Computed values

an isolated pair of neutral Cd and Ir atoms, lowest electronic state found, relative to the separate atoms
functional: scalar-relativistic ωB97M-V
remark: not checked against measurements
pair interaction energy at an interatomic distance of 0.4 Å: 8181.1 eV
pair interaction energy at an interatomic distance of 0.45 Å: 5669.3 eV
pair interaction energy at an interatomic distance of 0.5 Å: 4050.0 eV
pair interaction energy at an interatomic distance of 0.6 Å: 2218.7 eV
pair interaction energy at an interatomic distance of 0.7 Å: 1272.3 eV
pair interaction energy at an interatomic distance of 0.8 Å: 744.7 eV

an isolated pair of neutral F and Sb atoms, lowest electronic state found, relative to the separate atoms
functional: scalar-relativistic MP2
remark: not checked against measurements
pair interaction energy at an interatomic distance of 0.2 Å: 8435.2 eV
pair interaction energy at an interatomic distance of 0.25 Å: 5192.2 eV
pair interaction energy at an interatomic distance of 0.3 Å: 3416.2 eV
pair interaction energy at an interatomic distance of 0.35 Å: 2380.2 eV
pair interaction energy at an interatomic distance of 0.4 Å: 1715.6 eV
pair interaction energy at an interatomic distance of 0.45 Å: 1248.9 eV